Computed values

Task: estimate the BLYP result for ordered Cd0.5Hg0.25Zn0.25S [P3m1].
Answer: average electron effective mass 0.08 m₀

Q: What does HSE12s give for LuAg2GaS4 [I-4]?
A: The average electron effective mass is 0.28 m₀.